[transition-state theory on r2SCAN+rVV10] TiN (100), bare, reaction Mo(CO)6 → Mo(CO)5* + CO* at a full inhibitor layer of thiophene (bound by thiophene → C4H3S* + ½ H2; 3.9 per nm²), less one molecule per cell,, supercell area 1.78 nm², p_gas = 10 Pa (remark: not checked against measurements; other bonds change too; the inhibitors move aside, over an unknown barrier; with estimated vibrations): log10 of the reverse rate constant in s⁻¹ (250 °C) = 5.4
[optB88-vdW//r2SCAN+rVV10] pristine W(110), reaction Si2Cl6 → Si(SiCl3)Cl2* + Cl* at a full inhibitor layer of butanethiol (bound by BuSH → C4H9S* + ½ H2; 6.1 per nm²), less one molecule per cell,, 1.48 nm² supercell (remark: not checked against measurements; other bonds change too; the reference layer relaxed to a lower form): reaction energy (from the separated reactants to the adsorbed products) = -0.21 eV